Calculated properties

## surface reaction CH4_ads → CH3_ads + H_ads on Ru(0001) with 13.8 × 10¹⁴ cm⁻² of preadsorbed CH, supercell area of 1.02 nm²
harmonic transition-state theory on optB88-vdW//rev-vdW-DF2 results
remark: the same calculation in rev-vdW-DF2 missed its lab check on clean surfaces' barriers
log10 k_f(200 °C) in s⁻¹: -9.9
log10 k_f(300 °C) in s⁻¹: -6.4
log10 k_f(400 °C) in s⁻¹: -4.0
log₁₀(k_−1/s⁻¹), reverse step, per site with θ = 1 for each reacting adsorbate, T = 300 °C: 11.6
decadic logarithm of the reactive sticking coefficient at 300 °C in the absence of blocking by the layer: -17.8

## decomposition of adsorbed CHCCCCH to adsorbed CHCCC and adsorbed CH on the Mo(110) surface
harmonic transition-state theory on r2SCAN+rVV10//rev-vdW-DF2 results
remark: the same calculation in rev-vdW-DF2 missed its lab check on barriers
log10 k_f(200 °C) in s⁻¹: 8.1
log10 k_f(300 °C) in s⁻¹: 9.0
log10 k_f(400 °C) in s⁻¹: 9.7
log₁₀(k_−1/s⁻¹), reverse step, per site with θ = 1 for each reacting adsorbate, T = 300 °C: 1.1

## the reaction H2* + Cl* → HCl* + H* on Rh(111) precovered with 7.0 Cl per nm², 1.01 nm² cell
harmonic transition-state theory on optB88-vdW//rev-vdW-DF2 results
remark: the same calculation in rev-vdW-DF2 missed its lab check on clean surfaces' barriers
base-10 logarithm of the per-site forward rate constant in s⁻¹ at 200 °C and unit coverages: 1.9
base-10 logarithm of the per-site forward rate constant in s⁻¹ at 300 °C and unit coverages: 3.4
base-10 logarithm of the per-site forward rate constant in s⁻¹ at 400 °C and unit coverages: 4.5
log₁₀(k_−1/s⁻¹), reverse step, per site with θ = 1 for each reacting adsorbate, T = 300 °C: 4.7